Simulation summary

Na2AuSb2 (space group C2/m, No. 12) was studied in r²SCAN+rVV10, where its Fermi-level density of states equals 0.30 per eV per atom.

RbGe2VCl8 (space group P-1) was studied in r²SCAN+U+rVV10, where its μ_0M_s equals 0.075 T.

Within r²SCAN+U+rVV10, CsCuNiCl6 (space group C2, No. 5) is found to have a local magnetic moment on Cu of 0.06 μB and a local magnetic moment on Ni of 1.65 μB.

Within DFT-HSE06, ScIn2NpO8 (space group Cmmm, No. 65) is found to have a calculated minimum direct band gap of 2.31 eV, a calculated band gap including spin-orbit coupling of 2.00 eV and a calculated smallest direct gap including spin–orbit coupling (SOC) of 2.01 eV.

Within DFT-r2SCAN, K2Ni3Se4 (space group Fddd, No. 70) is found to have a 3p-projected electron count per K site in the occupied bands of 6.0, an occupied K 3p band center relative to the valence band maximum of -14.74 eV, a 3d-projected electron count per Ni site in the occupied bands of 8.8, an occupied Ni 3d band center relative to the valence band maximum of -1.60 eV, a 4p-projected electron count per Se site in the occupied bands of 4.7 and an occupied Se 4p band center relative to the valence band maximum of -3.61 eV.

Ac2NbVO6 (space group R-3, No. 148) was studied in DFT-HSE06, where its calculated E_g equals 1.39 eV.

Ca2V3O8 (space group P6_3, No. 173) was studied in r²SCAN+U, where its hole effective mass m_h* in the (001) plane equals 6.1 mₑ.

Fe4NiGe2 (space group R-3m, No. 166) was studied in DFT-r2SCAN, where its Fermi-level density of states equals 0.34 per eV per atom.

YPtZnAl2 (space group I4mm, No. 107) was studied in DFT-r2SCAN, where its N_4d(E_F) of Y in states/(eV·Y atom) equals 0.78, its N_5d(E_F) of Pt in states/(eV·Pt atom) equals 0.23, its N_3d(E_F) of Zn in states/(eV·Zn atom) equals 0.017 and its N_3p(E_F) of Al in states/(eV·Al atom) equals 0.37.

Within DFT-r2SCAN, RbFeSeS (space group C2/m, No. 12) is found to have a molecular-field ordering temperature of 1940 K, a Curie–Weiss θ of -2230 K, an energy width of the spin-wave spectrum of 232 meV and a largest spin-wave velocity of 96 km s⁻¹.

Within r²SCAN+rVV10, As2SeS2 (space group R-3m, No. 166) is found to have an energy spacing of the two uppermost valence bands of 0.28 eV.

Within DFT-r2SCAN, EuSeO3 (space group Pnma, No. 62) is found to have a principal EFG component V_zz at the Eu site of -9.24 ×10²¹ V/m², a Eu quadrupolar asymmetry parameter η_Q of 0.26, a modulus of the europium nuclear quadrupole coupling e²Qq/h of 202 MHz, a Eu NQR frequency ν_NQR (highest line) of 59.8 MHz, a principal EFG component V_zz at the Se site of -33.1 ×10²¹ V/m² and a Se quadrupolar asymmetry parameter η_Q of 0.04.

Within DFT-r2SCAN, Pt8InGa2 (space group C2/m, No. 12) is found to have a 5d-projected electron count per Pt site in the occupied bands of 9.0, a Pt 5d-band center vs. E_F (occupied states) of -3.26 eV, a 5s-projected electron count per In site in the occupied bands of 1.1, an In 5s-band center vs. E_F (occupied states) of -6.89 eV, a 5p-projected electron count per In site in the occupied bands of 2.2 and an In 5p-band center vs. E_F (occupied states) of -4.41 eV.

LaAg9Zn3 (space group C2/m) was studied in DFT-r2SCAN, where its N_5d(E_F) of La in states/(eV·La atom) equals 1.30, its N_4f(E_F) of La in states/(eV·La atom) equals 0.11, its N_4d(E_F) of Ag in states/(eV·Ag atom) equals 0.047 and its N_3d(E_F) of Zn in states/(eV·Zn atom) equals 0.007.

Within DFT-r2SCAN, Ni7Cu4Zn (space group P-1) is found to have an elastic modulus c45 of 1.2 GPa, an elastic modulus c46 of -34.9 GPa and an elastic modulus c56 of -0.1 GPa.

SrRhPuO6 (space group P-31c, No. 163) was studied in r²SCAN shifted to the HSE06 gap, where its calculated E_onset − E_g equals 0.10 eV, its lowest photon energy with direct absorption coefficient α_dir ≥ 10 μm⁻¹ equals 1.93 eV, its absorption coefficient at 589 nm from direct transitions equals 17 per μm and its η_max of an ideal 0.5 μm thick solar cell (direct transitions only) equals 23.2 %.

Pb2PtO6 (space group Pnnm) was studied in DFT-r2SCAN, where its 6s-projected electron count per Pb site in the occupied bands equals 1.0, its occupied Pb 6s band center relative to the valence band maximum equals -7.40 eV, its 6p-projected electron count per Pb site in the occupied bands equals 0.9, its occupied Pb 6p band center relative to the valence band maximum equals -4.15 eV, its 5d-projected electron count per Pt site in the occupied bands equals 7.5 and its occupied Pt 5d band center relative to the valence band maximum equals -3.83 eV.

Within r²SCAN+rVV10, MoSbOF9 (space group P21/c) is found to have an effective mass of electrons of 50.00 mₑ.

TlCoCl3 (space group P6_3/mmc, No. 194) was studied in r²SCAN+U, where its mean atoms-in-molecules (AIM) charge on Tl equals 0.82 e, its mean atoms-in-molecules (AIM) charge on Co equals 1.25 e and its mean atoms-in-molecules (AIM) charge on Cl equals -0.69 e.

Rb2K3InBr6 (space group C2/m, No. 12) was studied in r²SCAN+rVV10, where its 4p-projected electron count per Rb site in the occupied bands equals 6.0, its occupied Rb 4p band center relative to the valence band maximum equals -9.94 eV, its 3p-projected electron count per K site in the occupied bands equals 6.0, its occupied K 3p band center relative to the valence band maximum equals -12.66 eV, its 5s-projected electron count per In site in the occupied bands equals 1.9 and its occupied In 5s band center relative to the valence band maximum equals -2.17 eV.

Y2FeZnC (space group P4/mmm) was studied in DFT-r2SCAN, where its mean atoms-in-molecules (AIM) basin volume for Y equals 15.9 Å³, its mean atoms-in-molecules (AIM) basin volume for Fe equals 18.0 Å³, its mean atoms-in-molecules (AIM) basin volume for Zn equals 27.5 Å³ and its mean atoms-in-molecules (AIM) basin volume for C equals 14.5 Å³.

Within DFT-r2SCAN, HfZrNi2Pd2In2 (space group P-4m2) is found to have a cell volume per atom of 16.6 Å^3/atom.

Within DFT-r2SCAN, Zn4In (space group Cmcm, No. 63) is found to have a volume-normalised absorption cross-section of a small spherical particle in water over 400–700 nm of 4.0 μm²/μm³ and a volume-normalised absorption cross-section of a small spherical particle in water over 700–1350 nm of 1.3 μm²/μm³.

YAsP4 (space group P2_1/m, No. 11) was studied in r²SCAN shifted to the HSE06 gap, where its calculated E_onset − E_g equals 0.52 eV, its lowest photon energy with direct absorption coefficient α_dir ≥ 10 μm⁻¹ equals 2.22 eV, its absorption coefficient at 589 nm from direct transitions equals 7.9 per μm and its η_max of an ideal 0.5 μm thick solar cell (direct transitions only) equals 15.9 %.